La2Se3 (space group P-3m1, trigonal) was studied in the Wannier-Mott model (on r²SCAN's masses and permittivity), where its theoretical binding energy of the exciton associated with the optical gap equals 0.07 eV. LiCuAl2Se4 (space group I-4, tetragonal) was studied in the Wannier-Mott model (on r²SCAN's masses and permittivity) (remark: by the Wannier-Mott model), where its theoretical binding energy of the exciton associated with the optical gap equals 0.07 eV. Within the Wannier-Mott model (on r²SCAN's masses and permittivity), LiZn2InSe4 (space group Pmn21, orthorhombic) is found to have a theoretical binding energy of the exciton associated with the optical gap of 0.05 eV. 2H-ZnSe was studied in the Wannier-Mott model (on r²SCAN's masses and permittivity), where its theoretical binding energy of the exciton associated with the optical gap equals 0.03 eV. BaMgAsH (space group P31m, trigonal) was studied in the Wannier-Mott model (on r²SCAN's masses and permittivity), where its theoretical binding energy of the exciton associated with the optical gap equals 0.07 eV. Within the Wannier-Mott model (on r²SCAN's masses and permittivity), ordered Mg0.5Zn0.5S (space group I-42d, tetragonal) is found to have a theoretical binding energy of the exciton associated with the optical gap of 0.11 eV.